| compound | symmetry | system | theory | remark | result |
|---|---|---|---|---|---|
| NH$_{2}$/NH-terminated β-Si$_{3}$N$_{4}$(0001) (6.0 NH$_{2}$ nm⁻², 6.0 NH nm⁻²) | - | band of the wag of CH2 bonded to two C (mixed with the bend of CH bonded to two C and Ru; the higher in wavenumber of 2 such; one mode per cell) at the reacting site after the step Ru(chd)(CO)3 → Ru(chd)(CO)2* + CO (chd = 1,3-cyclohexadiene), cell area 1.5 nm² | DFT (PBEsol) | such values missed their lab check in r2SCAN+rVV10; the product may have lower forms | harmonic frequency ω 1271 1/cm |
| dissociative ionization of gaseous Sn(GeH$_{3}$)Cl$_{3}$ into Sn(GeH$_{3}$)Cl$_{2}$ + Cl⁺ + 2 e⁻ by electron impact | - | - | CCSD(T)//ωB97X-D3(BJ) | not checked against measurements | thermodynamic energy threshold E$_{thr}$ at 0 K 16.61 eV |
| reaction CH$_{2}$CHCH$_{2}$* + O* → CH$_{2}$CCH$_{2}$* + OH* on the Pt(111) surface | - | - | rev-vdW-DF2 | - | C–H distance in the transition state, breaking bond 1.41 Å; hydrogen-oxygen distance in the activated complex (bond being formed) 1.35 Å; imaginary frequency of the transition state (magnitude, rigid slab) 1660 1/cm; net QTAIM charge on the adsorbate in the transition state -0.54 e; ZPE correction to the forward barrier -0.16 eV |
| ZrCl4 + (CH3)2NNH2 → Zr(CH3N(CH3)NH)Cl3 + HCl (protonolysis, gas phase) | - | - | r²SCAN-D4//ωB97X-D3(BJ) | the same calculation in ωB97M-V missed its lab check on activation energies; the saddle lies below the separated products | 298 K activation enthalpy for the singlet channel measured from the separated-reactant asymptote 5.2 kJ/mol |
| amorphous In-Ga-Zn oxide (In:Ga:Zn = 3:1:2) | - | O atom (neighbours Ga at 1.86 Å (which has 4 O), Ga at 1.89 Å (4 O), Ga at 1.98 Å (3 O); 3.29 Å from the defect) at an O vacancy (charge 0; the missing O was bonded to 2 In, 1 Ga and 1 Zn; nearest metals In at 1.7 Å, Ga at 1.8 Å, In at 2.7 Å, Zn at 2.7 Å and Ga at 3.6 Å) | HSE06 ΔSCF on r²SCAN geometries | not checked against measurements; a learned potential made the glass | O 1s core-level shift (CLS) from the mean O binding energy in the pristine film 0.74 eV |
| TiAlN$_{2}$ | I4$_{1}$/amd | rhodium diffusing interstitially, ordered phase of the alloy | DFT (r2SCAN) | not checked against measurements | energy barrier for migration parallel to [100] 1.82 eV; migration barrier in all three dimensions 2.07 eV; dissolution energy of Rh at the rate-limiting saddle point (reference: bulk rhodium) 10.16 eV |
| fourth transition state in the aqueous cleavage of the Si-N bond of Si(NH2)(OH)2-NH2 (a cluster model of silicon nitride) by HF with HCl | - | 3 further explicit waters, etchant at 1 mol/L, its parts already together, associative path; at this point: Si-N breaks | ωB97M-V/SMD//B3LYP-D4 | - | Wiberg index of the scissile Si–N bond to the leaving group 0.06; IAO charge on the central Si atom 1.99 e; charge of the departing N atom in the intrinsic atomic orbital basis -0.88 e |
| Pca2_1 Hf$_{0.5}$Zr$_{0.5}$O$_{2}$(111) ferroelectric capacitor with Ir(111) electrodes under short-circuit boundary conditions | - | 6 cation planes thick, ordered alloy, fcc Ir strained to fit the film, abrupt single-domain model, polarization counted from cubic fluorite, with 1 O removed for each outermost cation at its top interface, at the top electrode | PBEsol on r²SCAN+rVV10 geometries | the same calculation in r2SCAN+rVV10 missed its lab check; includes any change in the interface's bonding | change in electron Schottky barrier height on polarization reversal (P away from minus toward the electrode) 0.25 eV |
| CH$_{2}$ on Ru(10-15) with 7.4 preadsorbed CH$_{3}$ per nm² | - | surface cell area 1.35 nm² | RPBE//rev-vdW-DF2 | the same calculation in rev-vdW-DF2 missed its lab check on clean surfaces | energy of formation from CH$_{4}$(g) and H$_{2}$(g) 1.65 eV; change in adsorbate binding energy from the clean surface (positive = weakened, negative = strengthened) 0.80 eV |
| amorphous SiO$_{2}$ with a surface OH density of 4.1 nm⁻² | - | surface O atom (bonded to Si, and to Ru of the adsorbate; 0.5 Å below the adsorbate-free surface's top heavy atom; one of 2 alike) beside the adsorbed product of the step O-H* + O-Ru(C5H5)* → (O)2Ru* + CpH (earlier: RuCp2 binds at O-H and loses Cp as CpH), coverage 0.69 × 10¹⁴ cm⁻² | r²SCAN on r²SCAN+rVV10 geometries | one small patch, and a learned potential made the glass; the surface is metastable, as it has a lower form; the product may have lower forms | initial-state Bader charge of O (no core hole) -1.32 e; q$_{Bader}$(O) with the core hole (hole charge included) -0.79 e; local spin magnetic moment on O in the ground state 0.18 Bohr magnetons; site-resolved O spin moment after core-hole creation 0.05 Bohr magnetons; max–min spread in initial-state O 1s chemical shifts among like atoms 0.12 eV |
| cubic Sc$_{2}$O$_{3}$ | - | H$_{\mathrm{i}}$-N$_{\mathrm{O}}$ pair, most stable configuration of each charge state | DFT (r2SCAN) | the pair may not be bound; the supercell may bias an open shell's anisotropy; not checked against measurements | minimum eigenvalue of the elastic dipole tensor P(q = +3), electron chemical potential at the VBM (positive for a defect that expands the host) 5.6 eV; second-largest principal value of the elastic dipole tensor P$_{ij}$ at q = +3 with the Fermi level at the valence band edge (positive sign for expansion) 11.0 eV; P$_{1}$ in the +3 charge state for E$_{F}$ = E$_{v}$ (elastic dipole principal values ordered P$_{1}$ ≥ P$_{2}$ ≥ P$_{3}$, positive for dilatation of the crystal) 17.1 eV |
| TaC | Fm-3m | under uniaxial tension along [111], all other stress components relaxed | DFT (r2SCAN) | - | Ta-C bond length (most elongated bond of this type) under a tensile strain of 0% 2.231 Å; Ta-C bond length (most elongated bond of this type) under a tensile strain of 1% 2.234 Å; Ta-C bond length (most elongated bond of this type) under a tensile strain of 2.5% 2.240 Å; Ta-C bond length (most elongated bond of this type) under a tensile strain of 5% 2.251 Å; Ta-C bond length (most elongated bond of this type) under a tensile strain of 7.5% 2.263 Å; Ta-C bond length (most elongated bond of this type) under a tensile strain of 10% 2.276 Å |
| 4H-SiC | - | Ga$_{\mathrm{Si}}$-Cl$_{\mathrm{C}}$ pair, 4H polytype, -2 charge state, C1 symmetry | DFT (r2SCAN) | - | minimum Cl-Si bond distance at the defect site 2.147 Å; net spin magnetic moment 0 Bohr magnetons |
| Mo2C | Pbcn | Sb on C's site, rich limits set by the pure elements or spontaneous vacancies, ignoring other compounds | DFT (r2SCAN) | not checked against measurements | heat of solution of bulk antimony at the Mo-rich limit 6.66 eV; heat of solution of bulk antimony at the C-rich limit 7.17 eV |
| reaction CoCp(CO)2* → Co(cyclo[CCHCHCHCH])(CO)2* + H* on Co/Si-terminated CoSi(100) precovered with 5.1 I per nm² | - | surface cell area 1.56 nm² | harmonic transition-state theory on rev-vdW-DF2 | this method missed its lab check on clean surfaces' barriers; the barrier may be too high, as the path starts above the reactants' lowest state; may be too fast, as any rise to the separated fragments isn't counted | log10(k$_{f}$/s⁻¹) at 200 °C 6.9; log10(k$_{f}$/s⁻¹) at 300 °C 7.9; log10(k$_{f}$/s⁻¹) at 400 °C 8.7; log10 of the reactive sticking coefficient at 300 °C, neglecting site blocking by the layer -7.0 |
| RhSi | Pnma | point defect Cu$_{\mathrm{Si}}$, Δμ$_{i}$ ≤ 0 and vacancy E$_{f}$ ≥ 0 as the only bounds on the rich limits, no limits from other compounds | DFT (r2SCAN) | not checked against measurements | heat of solution of bulk copper at the Rh-rich limit 0.81 eV; heat of solution of bulk copper at the Si-rich limit 2.50 eV |
| monoclinic ZrO2 | P21/c | Nb on Zr's site next to interstitial F, charge -1, spin 1/2, about C1 symmetry, nucleus: F with 3 Zr at 2.19 to 2.40 Å and 4 O at 2.29 to 2.45 Å, part of the defect, 3.31 Å from the atom with the most spin | PBEsol on HSE06 geometries | in a test radical the isotropic part was over 25% off the all-electron value | a$_{iso}$(¹⁹F) -0.69 MHz; anisotropic ¹⁹F hyperfine constant b (A∥ = a + 2b) 2.56 MHz |
| cubic Y2O3 | Ia-3 | Zn on Y's site, on the Y site with 6 O neighbours at a mean 2.28 Å, net spin 3 μB at charge +2 and 2 μB at charge +1, in a metastable form at charge +2 | DD-r²SCAN | the same atoms are lower as another defect; the carrier changes its orbital on the way; the host also self-traps holes; from an extrapolated curve; such barriers missed their lab check, and real ones can be far lower | classical hole trapping barrier from configuration-coordinate potential energy curves, defect charge +1 before capture 0.05 eV |
| Ir(acetylacetonato)3 on (211)-oriented Ir with predeposited B at an areal density of 2.2 atoms/nm² | - | 1.82 nm² cell, acac: acetylacetonate | RPBE//rev-vdW-DF2 | the same calculation in rev-vdW-DF2 missed its lab check on clean surfaces | adsorption energy ΔE$_{ads}$ (exothermic negative) -0.06 eV; change in adsorbate binding energy from the clean surface (positive = weakened, negative = strengthened) 0.28 eV |
| interstitial hydrogen in amorphous indium tungsten oxide (In:W = 5:1) | - | averaged over sites | DD-PBE0 + transition-state theory with r²SCAN prefactors | a learned potential made the glass; not checked against measurements; in r2SCAN it would probably ionise first at some sites | log10(k/s⁻¹) of the lowest-barrier metal-to-metal H hop at 100 °C, q = -1 4.1; log10(k/s⁻¹) of the lowest-barrier metal-to-metal H hop at 250 °C, q = -1 6.6; log10(k/s⁻¹) of the lowest-barrier metal-to-metal H hop at 400 °C, q = -1 8.0 |
| ZnSe (F-43m) with Br replacing 3.12% of the Se atoms (6.9×10²⁰ cm⁻³) | - | periodic charge-neutral doping, pristine r2SCAN lattice constants | DFT (r2SCAN) | the same calculation in HSE06 missed its lab check | spin-orbit-induced relative change in m*$_{opt}$ of the undoped host at equivalent rigid-band electron doping 0.0 % |
| near-interface O vacancy with 2 N substituted for 2 O beside it, for amorphous SiO$_{2}$ on amorphous InGaZnO$_{4}$ | - | in the amorphous InGaZnO$_{4}$, 1.3 Å away from interface 1 | TASK | one site in one model; the glass itself may hold the carrier; the defect moves or rebonds away from this site; includes a wider rearrangement of the stack; an unsure charge correction; the same calculation in HSE06 missed its lab check | E$_{t}$ − E$_{v}$ (+6/+5), a-InGaZnO$_{4}$ 0.15 eV; E$_{t}$ − E$_{v}$ (+6/+3), a-InGaZnO$_{4}$ 0.65 eV; E$_{t}$ − E$_{v}$ (+5/+2), a-InGaZnO$_{4}$ 0.86 eV |
| Pt$_{2}$Si | I4/mmm | freestanding nanowire (growth direction [001], diameter 0.77 nm), wire stoichiometry Pt$_{12}$Si$_{6}$, 18 atoms in the 1D unit cell, temperature 300 K, axial current flow | DFT (r2SCAN) | not checked against measurements; magnetic here, unlike the bulk, perhaps spuriously; another spin state competes; very sensitive to the Fermi level | ballistic Landauer conductance 3.48 G₀; area-specific ballistic conductance G$_{bal}$/A 0.577 ×10¹⁵ S/m²; bulk-normalized ballistic conductance per area 0.581; σ/σ$_{bulk}$ (same constant τ) 0.129; relative contribution of the majority spin channel to the total ballistic conductance 41 % |
| Cu$_{2}$Al$_{3}$ | P-3m1 | freestanding nanowire (growth direction [0001], diameter 0.86 nm), wire stoichiometry Al$_{12}$Cu$_{8}$, 20 atoms in the 1D unit cell, temperature 300 K, axial current flow | DFT (r2SCAN) | not checked against measurements | ballistic conductance at E − E$_{F}$ = -0.2 eV 4.41 G₀; ballistic conductance at E − E$_{F}$ = -0.1 eV 4.28 G₀; ballistic conductance at E − E$_{F}$ = +0.1 eV 2.10 G₀; ballistic conductance at E − E$_{F}$ = +0.2 eV 2.35 G₀ |
| Sb | R-3m | cleavage along the (0001) plane, A7-type, interlayer spacing of 2.37 Å at the cleavage plane | PBEsol on rescaled r²SCAN geometries | not checked against measurements | ideal work of separation to form two surfaces relaxed with (1×1) periodicity 0.560 J/m2; sum of the unrelaxed surface energies of the two cleavage faces (γ$_{1}$ + γ$_{2}$) 0.551 J/m2; σ$_{max}$ of the rigid traction–separation curve (estimated at the r²SCAN peak position) 3.45 GPa |
| rutile (TiO$_{2}$) | - | point defect Cr$_{\mathrm{Ti}}$, spin magnetic moments of 2 and 3 μB in charge states 0 and -1, respectively | HISS | depends on the cell's size; such values missed their lab check | vertical photoluminescence energy for electron capture at charge 0 1.80 eV; optical ionization energy (vertical) for electron detrapping from charge -1 4.08 eV |
| LaF$_{3}$(0001) | - | ligand transfer F* + MoO2Cl2 → Cl* + MoO2FCl, which hands Cl to a top La atom (originally bonded to 9 F), 1.33 nm² surface cell | HSE06-D3(BJ)//r²SCAN+rVV10 | not checked against measurements | energy of the deepest minimum found relative to the separated reactants -1.58 eV |
| diamond-cubic Ge | - | V$_{\mathrm{Ge}}$-N$_{\mathrm{Ge}}$ pair, experimental lattice constants, q = -1 | DFT (r2SCAN) | the ground state's spin is unsure | 3-atom average of the Ge net atomic charge (Bader) at 2.6 Å from the defect center 0.50 e; Bader charge of one Ge atom 2.9 Å from the defect center 0.01 e; 2-atom average of the Ge net atomic charge (Bader) at 3.0 Å from the defect center 0.07 e; 2-atom average of the Ge net atomic charge (Bader) at 3.9 Å from the defect center -0.02 e; 4-atom average of the Ge net atomic charge (Bader) at 4.0 Å from the defect center 0.00 e; 3-atom average of the Ge net atomic charge (Bader) at 4.2 Å from the defect center -0.02 e |
| InP | F-43m | In on P's site at the P core of the 30° Shockley partial, Burgers vector 1/6⟨112⟩, line along ⟨110⟩, glide plane (111), core structure: glide set, with its core atoms paired along the line, one defect per 16.7 Å of line | HSE06 on r²SCAN geometries | not checked against measurements | equilibrium charge state q at the dislocation core for E$_{F}$ = E$_{VBM}$ + E$_{g}$/2 0.00 e; lowest-formation-energy charge state in the bulk crystal, E$_{F}$ at midgap 1 e; core-site defect level (0/-1) above bulk E$_{v}$ 1.04 eV; bulk defect level (+2/+1) above E$_{v}$ 0.18 eV; bulk defect level (+1/0) above E$_{v}$ 0.73 eV; bulk defect level (0/-1) above E$_{v}$ 0.97 eV |
| bare amorphous Al$_{2}$O$_{3}$ | - | one impact of a neutral 15 eV Ar atom, impact along the surface normal, aimed at 0.1 Å from the centre of the broadest gap between the top-lying atoms, b = 0.60 Å relative to O 1.6 Å below the top and b = 1.78 Å relative to Al 1.7 Å below the top, slab at 0 K, depths from the host's highest atom, sign negative above it | r²SCAN molecular dynamics | one trajectory, not a mean; a learned potential made the glass | projectile depth after 110.6 fs 0.39 Å; projectile depth after 131.6 fs -0.25 Å; projectile depth after 149.6 fs -0.86 Å; projectile depth after 167.6 fs -1.49 Å; projectile depth after 185.6 fs -2.12 Å |
| N-adatom-decorated GaN(0001)-(2×2) covered with H apart from the reacting site | - | reaction OH* + H* → H2O(g) (recombinative desorption) at an adatom and the nearest rest atom (N-H and Ga-OH), 1.05 nm² surface cell | rev-vdW-DF2//r²SCAN+rVV10 | not checked against measurements; other bonds change too | ΔE to the non-interacting products (reaction energy) 3.28 eV; ΔE$_{rxn}$ (adsorbed products, before desorption) 0.00 eV; energy cost of desorbing the gaseous product from the surface 3.28 eV |
| an N vacancy with added H near the interface of SiO2 on GaN(1-100) | - | 0.5 Å into the GaN from interface 1 | DFT (r2SCAN) | one site in one model; the passivant doesn't stay bonded at the defect; not checked against measurements | E$_{b}$(H) at constant q = -1 (vs. free H atom, E$_{b}$ > 0 means bound) 2.22 eV |